{"compound": "cotunnite (PbCl2)", "space_group": "Pnma, No. 62", "system": "after r2SCAN+rVV10 structural relaxation", "expt.": "formation enthalpy = -359.1 kJ/mol, or -1.241 eV/atom (C23, 298 K)", "method": "RPA", "heat of formation [eV/atom]": -1.35}
{"compound": "β-FeSi2", "expt.": "formation enthalpy = -19.4 kcal/mol (β-lebeauite, 298 K)", "method": "vdW-DF2", "heat of formation [eV/atom]": -0.08}
{"compound": "ThSi2-type BaGe2", "method": "r2SCAN0", "heat of formation [eV/atom]": -0.55}
{"compound": "Ir3La", "space_group": "R-3m, No. 166", "method": "RPBE", "heat of formation [eV/atom]": -0.52}